r2SCAN+D4 gives barium-I a lattice parameter a of 5.045 Å. Measurements on it find a = 5.025 Å (293 K).